Crystal, Symmetry, Case, Functional, Remark, Result
Al, Fm-3m, "defect pair of copper and off-center fluorine, each replacing one aluminum atom,, 108-site supercell, pair separation 3.28 Å, lattice-site separation 3.99 Å, 2 common host neighbors, F coordinated by 3 Al", RPBE on rescaled r²SCAN geometries, the same calculation in r2SCAN missed its lab check on indium's pairs in Cu and Ag; may include binding to the vacancy beside F; may not be converged with the k-mesh, Eb (positive if bound) 0.019 eV
vapor-phase conversion of IrCl(CO)3 and CH3 into Ir(CO)3 and CH3Cl by an abstraction mechanism, -, -, transition-state theory with Eckart tunneling on PW6B95-D3(BJ)//ωB97X-D3(BJ), not checked against measurements; strong spin-orbit coupling is left out, common logarithm of the high-pressure limiting rate coefficient in cm³ molecule⁻¹ s⁻¹ at 100 °C -20.7; common logarithm of the high-pressure limiting rate coefficient in cm³ molecule⁻¹ s⁻¹ at 200 °C -18.9; common logarithm of the high-pressure limiting rate coefficient in cm³ molecule⁻¹ s⁻¹ at 300 °C -17.8; common logarithm of the high-pressure limiting rate coefficient in cm³ molecule⁻¹ s⁻¹ at 400 °C -16.9
Zr2Al2O7 in non-crystalline form, -, "reaction Al-O + HCl → Al-Cl + H-O of one molecule with one Al-O bond, one scissile bond (1.85 Å, chosen for a low TS), attacked Al center bound to 5 O, leaving-group O to 1 Al and 3 Zr at 91°, 101° and 110° to the scissile bond", r²SCAN+rVV10, this method missed its lab check on reaction energies; a learned potential made the glass; other bonds change too; the search is unsure in glasses with a metal; the molecule falls apart with no barrier; the attacked bond doesn't fully break, "ΔE_rxn (vs. free molecule + empty glass, negative = favourable) 0.34 eV"
N interstitial near the amorphous Al2O3/amorphous InGaZn4O7 interface, -, "located 1.7 Å inside the amorphous InGaZn4O7 layer from interface 1, coordinated by 1 Al + 2 O at charge +3 and by 1 O + 3 Zn at charge -1", DFT-HSE06, one site in one model; one charge is only metastable; the glass itself may hold the carrier; not converged with the cell's size; its depth differs with its charge; this method missed its lab check, +2/+1 trap level above the valence band edge of amorphous InGaZn4O7 2.77 eV; E_CBM(a-InGaZn4O7) − ε(+2/+1) -0.29 eV; +2/+1 trap level above the valence band edge of amorphous Al2O3 2.57 eV; E_CBM(a-Al2O3) − ε(+2/+1) 2.87 eV; +2/0 trap level above the valence band edge of amorphous InGaZn4O7 2.52 eV; E_CBM(a-InGaZn4O7) − ε(+2/0) -0.05 eV
reactant complex of the gas-phase reaction HfCl4 + Si(OH)3(Si(OH)3) → Hf(Si(OH)3)Cl3 + SiCl(OH)3, -, "singlet; second reactant: a molecular model of an oxygen vacancy, which is an Si-Si bond; surface modeled: silica", r²SCAN-D4//ωB97X-D3(BJ), not checked against measurements, ΔH(298 K) relative to separated reactants -125.2 kJ/mol
α-cristobalite SiO2(101) with 4.9 single silanols per nm², -, "Si atom (in C8H23OSb2Si2; bonded to 3 C and Sb; one of 2 alike) of the adsorbed product of the step O-Sb(OEt)2* + Sb(SiMe3)3 → O-Sb(OEt)(Sb(SiMe3)2)* + SiMe3(OEt) (earlier: Sb(OEt)3 binds at O-H and loses OEt as EtOH), coverage 0.61 per nm²", r²SCAN ΔSCF on r²SCAN+rVV10 geometries, "its lab check passed, but had no case like this; the product may have lower forms", initial-state contribution to the Si 2p3/2 core-level shift relative to the substrate peak -1.80 eV
interstitial O near the interface of amorphous La2O3 on amorphous SiO2, -, "3.3 Å into the amorphous La2O3 from interface 1, bonded to 3 La + 1 O at charge 0, bonded to 4 La at charge -2", DFT-HSE06, one site in one model; the defect moves or rebonds away from this site; this method missed its lab check, "isotropic O-17 hyperfine coupling constant of the atom with the largest spin density, charge state -1 -46.3 MHz"
Si, -, "substitutional Zn impurity complexed with a substitutional Pt impurity, charge -1, spin 1/2, about Cs symmetry, nucleus: Si with 3 Si at 2.33 to 2.35 Å and 1 Zn at 2.35 Å, 3.9 Å from the atom with the most spin", PBEsol on HSE06 geometries, "sensitive to the k-mesh; rough, as it's sensitive to the k-mesh; the isotropic part lacks core polarization", ²⁹Si Fermi contact term -20.4 MHz; anisotropic ²⁹Si hyperfine constant b (A∥ = a + 2b) -3.21 MHz
TaN, P-6m2, "freestanding (0001) thin film (t = 1.3 nm), 9 atomic planes, Ta termination on each side, ordered Cl adsorption on the top surface at 6.7 atoms nm⁻²", DFT-r2SCAN, "not checked against measurements; the adsorbed atoms are so close that they probably repel and overlap; for the clean film: magnetic here, unlike the bulk, perhaps spuriously; for the clean film: not relaxed again in its lowest spin state", "energy of adsorption per chlorine atom from 1/2 Cl2, negative when bound, neglecting zero-point vibrations -3.48 eV"
CH3CHCH2 adsorbate on Pt(111), -, -, optB88-vdW//rev-vdW-DF2, the same calculation in rev-vdW-DF2 missed its lab check, energy of adsorption (negative = exothermic) -1.48 eV; formation energy ΔEf with respect to gaseous CH4 and H2 1.32 eV
amorphous In-Zn oxide (In:Zn = 5:1), -, "In atom (bonded to 5 O at 2.05 to 2.30 Å), defect-free, quenched sample 3", r²SCAN with semicore states, "such values missed their lab check, which had only other elements; a learned potential made the glass", ¹¹⁵In quadrupole coupling C_Q (eQV_zz/h) -209 MHz
Si2N2O, Cmc21, "N on O's site, net spin 2 μB at charge +1 and 1 μB at charge 0, in a metastable form at charge 0", DFT-HSE06, -, generalised configuration coordinate offset ΔQ between the +1 and 0 charge states 1.68 amu^½ Å; maximum ionic displacement between the +1 and 0 charge states 0.30 Å